Calculated properties

Crystal	Space group	System	Method	Remark	Substitution energy [eV]
4Hc-TaSe2	P63mc	W substituting for Ta (site 1 of 2), 1 in 12	HSE06+D3(BJ)	-	1.08
AsRhTi	Pnma	hafnium-on-titanium substitution (HfTi), 1 of 8 replaced	WC	doubtful: it includes the strain energy of another functional's geometry	-0.25
CoRuScZr	F-43m	nickel-on-cobalt substitution (NiCo), 1 of 8 replaced	GGA-PBEsol	doubtful: the cells may be in different spin or electronic states, so their differences needn't come from the stated change	-0.10
Nb2Ni	I4/mcm	zirconium-on-niobium substitution (ZrNb), 1 of 16 replaced	r²SCAN	-	-0.08
ordered ZnS0.75Se0.25	P63mc	phosphorus-on-selenium substitution (PSe), 1 of 6 replaced	DFT-LDA	doubtful: it includes the strain energy of another functional's geometry	1.70
PtSi2Zr	Cmcm	arsenic-on-silicon substitution (AsSi) (3-fold site), 1 of 36 replaced	r²SCAN	-	0.84
Al4Au3Ca2Mg	C222	tin-on-aluminum substitution (SnAl) (site 3 of 3), 1 of 12 replaced	BEEF-vdW	doubtful: it includes the strain energy of another functional's geometry	-0.14
GaIr2NiZn2Zr3	Cm	scandium-on-zirconium substitution (ScZr) (site 1 of 2), 1 of 9 replaced	rVV10	doubtful: it includes the strain energy of another functional's geometry	-0.09
Pd5Se2Sn	-	manganese-on-palladium substitution (MnPd) (10-fold site) in a sheet, 1 of 20 replaced	PET-OMat-S+D3(BJ) (machine-learned potential)	-	-0.17
Al3Zn	C2/m	cadmium-on-zinc substitution (CdZn), 1 of 9 replaced	GGA-PBEsol	-	0.32
LaScAu4In2	R-3m	Cd substituting for Au (14-fold site), 1 in 16	r2SCAN+SOC	-	0.62
BaPd5	P6/mmm	zinc-on-palladium substitution (ZnPd) (8-fold site), 1 of 30 replaced	PET-OMat-S (machine-learned potential)	-	-0.98
InGaNAs	P3m1	Cd substituting for In, 1 in 9	PET-OMat-S (machine-learned potential)	-	0.56
Al6Cu7	R-3m	silver-on-copper substitution (AgCu) (12-fold site), 1 of 28 replaced	SOGGA	doubtful: it includes the strain energy of another functional's geometry	0.63
AlAuNiZr	P-6m2	palladium-on-nickel substitution (PdNi), 1 of 8 replaced	DFT-LDA	doubtful: it includes the strain energy of another functional's geometry	-0.46
ZnTa2O6	P42/mnm	Zr substituting for Ta, 1 in 8	GGA-PBEsol	-	1.01
silver thioarsenate (Ag3AsS4)	Pmn21	copper-on-arsenic substitution (CuAs), 1 of 4 replaced	PET-OMat-S (machine-learned potential)	-	1.56
Cu2Ga7Sr3	C2/m	manganese-on-copper substitution (MnCu), 1 of 6 replaced	GGA-PBEsol	-	0.67
MnIr2Ga	Fm-3m	Fe substituting for Mn, 1 in 8	r²SCAN	-	0.34
RuSn2	I4/mcm	gold-on-ruthenium substitution (AuRu), 1 of 8 replaced	GGA-PBEsol	-	-0.12
HfS4Sn	Imma	aluminum-on-hafnium substitution (AlHf), 1 of 4 replaced	MS2	doubtful: it includes the strain energy of another functional's geometry	2.73
ordered Cs0.5K0.5O	C2/c	calcium-on-potassium substitution (CaK), 1 of 8 replaced	r2SCAN+D3(BJ)	-	-0.40
titanium aluminum carbide 312 (Ti3AlC2)	P63/mmc	platinum-on-aluminum substitution (PtAl), 1 of 8 replaced	r²SCAN	-	-0.27
Mo3Se8Ti	Pmm2	antimony-on-selenium substitution (SbSe) (site 3 of 4), 1 of 16 replaced	DFT-LDA	doubtful: it includes the strain energy of another functional's geometry	1.88